At the a thermal average over PBEsol's bands (fitted to HSE06's) level, AgCuGa2O4 (P-6m2) shows a m*_cond (electrons, HSE06 bands) of 0.477 m₀.
According to r2SCAN meta-GGA, ZnBe2Te3 (Cc) has a r2SCAN Boltzmann-transport lattice thermal conductivity κ_l along the best-conducting direction at 300 K of 18.67 W m⁻¹ K⁻¹.
At the r2SCAN meta-GGA level, Hf2Ni (I4/mcm) shows a ρ of 13.04 g/cm³, an energy relative to competing phases of 13 meV atom⁻¹, a cohesive energy of 6.16 eV/atom and a total density of states (TDOS) at E_F of 0.65 per eV per atom.
At the the Boltzmann equation for a metal (on r2SCAN's electron-phonon coupling, with PBEsol's spin-orbit correction) level, La4Sb3 (I-43d, no. 220) shows an electron MFP at 300 K (r²SCAN, incl. SOC correction if any) of 1.5 nm, a r2SCAN electron-phonon resistivity at 300 K, SOC-corrected where applicable of 194.07 μΩ·cm, a r2SCAN resistivity of a square wire of width 8 nm at 300 K, including any spin-orbit correction of 224.6 μΩ·cm, a τ_Drude (300 K, r2SCAN, SOC-corrected where applicable) of 6.2 fs, a resistivity along the most resistive direction divided by that along the least resistive (r²SCAN, any spin-orbit correction included) of 1.00 and a lowest principal value of ρ_e-ph at 300 K from r2SCAN with any correction for spin-orbit interaction of 194.07 μΩ·cm.